Simulation summary

tetragonal CuAlS$_{2}$(101)/hexagonal AlN(10$\bar{1}$0) interface / r2SCAN+rVV10 / work of separation per unit area: 1.59 J m⁻² / shortest nearest-neighbor distance across the interface: 1.87 Å / interface dipole barrier: 0.807 eV
orthorhombic AgCu$_{2}$PS$_{4}$(010)/orthorhombic CuSbS$_{2}$(001) / r2SCAN+rVV10 with HSE06 band edges / hole barrier from AgCu$_{2}$PS$_{4}$ into CuSbS$_{2}$: -0.0776 eV / electron barrier from CuSbS$_{2}$ into AgCu$_{2}$PS$_{4}$: 0.777 eV
V$_{3}$Si/Si(111) Schottky junction, with segregated S / r²SCAN / energy per unit interface area: 0.339 J m⁻²
IrO$_{2}$/GaP(001) Schottky junction / r2SCAN with HSE06 band edges (remark: this method failed a lab check: a barrier's change between two contacts on one III–V crystal; this method failed a lab check: a barrier's change between two nitrides or other such compounds on Si or Ge) / Schottky barrier height for electrons: 1.46 eV / Schottky barrier height for holes: 0.773 eV
trigonal GaAsO$_{4}$(0001)/hexagonal WSe$_{2}$(0001) / r2SCAN+rVV10 with HSE06 band edges / hole barrier from GaAsO$_{4}$ into WSe$_{2}$: -3.37 eV / electron barrier from WSe$_{2}$ into GaAsO$_{4}$: 0.528 eV
Sn(100)–1L-MoSe$_{2}$ interface / r2SCAN+rVV10 with HSE06 band edges (remark: this method failed a lab check: a barrier's change between two contacts, against spectra) / Schottky barrier height for electrons: 0.692 eV / Schottky barrier height for holes: 1.11 eV
Fe2P-type Pd$_{2}$Si(11$\bar{2}$1)/tetragonal FePt(101) interface / r2SCAN+rVV10 / work of separation per unit area: 3.34 J m⁻² / shortest nearest-neighbor distance across the interface: 2.34 Å / work function difference (Pd$_{2}$Si minus FePt): 0.277 eV
Pm-3m HfIr3(111) on P63/mmc WSe2(0001) / r2SCAN+rVV10 with HSE06 band edges (remark: this method failed a lab check: a barrier's change between two metals on one substrate) / Schottky barrier height for electrons: 0.437 eV / Schottky barrier height for holes: 0.979 eV
rhombohedral PdCoO$_{2}$(01$\bar{1}$2)/tetragonal TmOI(001) interface / r2SCAN+rVV10 (remark: this method failed a lab check: work of separation) / work of separation per unit area: 0.394 J m⁻²
Cmc21 BaMgF4(010) on P41212 SiO2(100) / r2SCAN+rVV10 / shortest nearest-neighbor distance across the interface: 1.60 Å
cubic FeCo(110)/hexagonal BeO(10$\bar{1}$0) interface / r2SCAN+rVV10 / shortest nearest-neighbor distance across the interface: 2.03 Å / interface dipole barrier: 1.04 eV
film of Au(111) on CaF$_{2}$(110) / r2SCAN+rVV10 / interface spacing: 2.86 Å
orthorhombic InS(101)/6H SiC(0001)A interface, lattice match 2 / r2SCAN+rVV10 / work of separation per unit area: 2.79 J m⁻² / shortest nearest-neighbor distance across the interface: 2.14 Å / interface dipole barrier: 0.268 eV
Pt$_{2}$Si/InGaP$_{2}$(110) Schottky junction / r2SCAN with HSE06 band edges (remark: this method failed a lab check: a barrier's change between two contacts on one III–V crystal; this method failed a lab check: a barrier's change between two nitrides or other such compounds on Si or Ge) / Schottky barrier height for electrons: 0.955 eV / Schottky barrier height for holes: 0.778 eV
Mo(110) on SrO(001) (rock salt structure) / r2SCAN+rVV10 with HSE06 band edges / Schottky barrier height for electrons: 1.29 eV
Fm-3m Al(111) on R-3m TlBiS2(10-14), fit 2 / r2SCAN+rVV10 / shortest nearest-neighbor distance across the interface: 2.41 Å / interface dipole barrier: 0.320 eV
P-3m1 PtTe2(0001) on I-42d AgAlSe2(101) / r2SCAN+rVV10 with HSE06 band edges (remark: this method failed a lab check: a barrier's change between two metals on one substrate) / Schottky barrier height for electrons: 0.977 eV / Schottky barrier height for holes: 1.34 eV
hexagonal Hf$_{3}$Al$_{3}$C$_{5}$(0001)/hexagonal Ru(0001) interface / r2SCAN+rVV10 / work of separation per unit area: 4.08 J m⁻² / shortest nearest-neighbor distance across the interface: 2.45 Å / work function difference (Hf$_{3}$Al$_{3}$C$_{5}$ minus Ru): -1.40 eV
interface of Ge0.15625Si0.84375 with Ge0.875Si0.125, coherently strained to (001)-oriented Ge0.15625Si0.84375 / HSE06+SOC / electron barrier from Ge0.15625Si0.84375 into Ge0.875Si0.125: 0.300 eV / hole barrier from Ge0.15625Si0.84375 into Ge0.875Si0.125: -0.751 eV / calculated band gap of Ge0.15625Si0.84375: 1.06 eV / calculated band gap of Ge0.875Si0.125: 0.610 eV
half-Heusler NdPdBi(110)/tetragonal SnO$_{2}$(110) interface / r2SCAN+rVV10 / work of separation per unit area: 1.95 J m⁻² / shortest nearest-neighbor distance across the interface: 2.21 Å / interface dipole barrier: -2.03 eV
tetragonal PrSF(001)/cubic SrTiO$_{3}$(110) interface, lattice match 3 / r2SCAN+rVV10 / work of separation per unit area: 1.45 J m⁻² / shortest nearest-neighbor distance across the interface: 2.27 Å / interface dipole barrier: 0.703 eV
I4/mmm NbPd3(112) on Pnma PbBr2(001) / r2SCAN+rVV10 / shortest nearest-neighbor distance across the interface: 2.62 Å / interface dipole barrier: 0.927 eV
Cu$_{2}$SiTe$_{3}$ (#44) / r2SCAN+rVV10 / magnetization M: 0.00 μB/atom
interface of Ga$_{0.5}$In$_{0.5}$As with GaSb$_{0.4375}$As$_{0.5625}$, coherently strained to (001)-oriented InP / HSE06+SOC / electron barrier from Ga0.5In0.5As into GaSb0.4375As0.5625: 0.383 eV / hole barrier from Ga0.5In0.5As into GaSb0.4375As0.5625: -0.344 eV / calculated band gap of Ga0.5In0.5As: 0.652 eV / calculated band gap of GaSb0.4375As0.5625: 0.690 eV